| compound | space group | functional | maximum static SHG coefficient for parallel polarizations [pm/V] | static powder d_eff [pm/V] |
|---|---|---|---|---|
| Cu₂SiS₃ | Cmc2₁ | r2SCAN, static, by perturbation theory | 9.26 | 5.21 |
| MgHgSi₂As₄ | I-4 | r2SCAN, static, by perturbation theory | 149.43 | 109.37 |
| TlMgPO4·6H2O | Pmn21 | r2SCAN, static, by perturbation theory | 1.85 | 1.12 |
| hydrazoic acid | Cc | r2SCAN, static, by perturbation theory | 0.26 | 0.168 |
| CaB₂C₆ | Fmm2 | r2SCAN, static, by perturbation theory | 556.54 | 360.02 |
| TlMgSbO₄·6H₂O | Pmn2₁ | r2SCAN, static, by perturbation theory | 2.77 | 1.24 |
| zinc cyanamide | I-4m2 | r2SCAN, static, by perturbation theory | 1.50 | 1.095 |
| Pb(BF₄)Cl | Pmn2₁ | r2SCAN, static, by perturbation theory | 0.50 | 0.27 |
| ZnIn2Te4 | I-4 | r2SCAN, static, by perturbation theory | 111.33 | 81.49 |
| Na2(C3H6O4SCl)2·H2O | C2/c | the static χ⁽²⁾, static, by perturbation theory | 0.00 | 0.00 |
| magnesium germanium nitride | I-42d | r2SCAN, static, by perturbation theory | 4.37 | 3.198 |